## TaNi2Al2Ge (I4/mmm)
SCAN results
average DOS within approximately ±0.4 eV of the Fermi level: 0.305 states/eV per atom

## MgFeF4 (C2/c), (001) surface, 5.3 Å film
BEEF-vdW results
electron affinity χ: 4.59 eV

## Ir4Co2Ru3 (Immm)
PET-OMat-S (machine-learned potential) results
Hill shear modulus: 188.6 GPa
Young's modulus (Voigt–Reuss–Hill average): 458.8 GPa
highest Γ-point phonon frequency of the simulation cell: 223.4 1/cm
excess enthalpy over a mechanical mixture of I4/mmm Ir4Co5 and I4/mmm Ir4Ru5: 25.60 meV per atom
Poisson's ratio (Voigt–Reuss–Hill average): 0.216
aggregate compressional wave velocity VP: 5.645 km s⁻¹

## BaIr2BAs (I4mm), (100) surface, 9.9 Å film
DFT-r2SCAN results
average nearest-neighbor distance: 2.371 Å
vertical distance between the film's topmost and bottommost nuclei: 9.190 Å
smallest interatomic separation: 1.971 Å

## MgSnZn2O4 (Cm), (010) slab, film thickness 5.0 Å
DFT-PBEsol results
electron affinity χ: 2.68 eV

## Mg2Pt5Cu (I4/mmm), neutral Cu-on-Mg antisite, 32-atom cell
DFT-r2SCAN results
average outward displacement of the defect's nearest neighbors: -0.031 Å
maximum host-atom displacement: 0.053 Å

## InGa5Sb6 (P1), Cd at the In position, 1/4 substitution
DFT-r2SCAN results
length of lattice vector a: 4.372 Å
b-axis lattice constant: 7.600 Å
unit-cell parameter c: 11.60 Å
mean dopant–neighbour distance over the 4 closest atoms: 2.748 Å
relative variation of the volume per atom: -0.290 %

## V5W11 (P4/mmm), neutral W-site vacancy (site 1 of 4), cell size N_atoms = 32
DFT-HSE06 results
average DOS within approximately ±0.4 eV of the Fermi level: 0.518 states/eV per atom

## Sr2MnTeO6 (I4/m), (100) slab, film thickness 11.2 Å
r2SCAN+rVV10 results
remark: not the ground state
electron affinity χ: 4.67 eV

## In4Al2N3AsP2 (R3)
DFT (LDA) results
average DOS within approximately ±0.4 eV of the Fermi level: 0.284 states/eV per atom

## Mg3ZrIr4 (P4/mmm), Pt at the Ir position, 1/16 substitution
DFT-PBEsol results
substitution energy E_sub: -1.00 eV

## Sr2BiSbO6 (R3)
MACE-MPA-0+D3(BJ) (machine-learned potential) results
enthalpy of formation: -2.30 eV atom⁻¹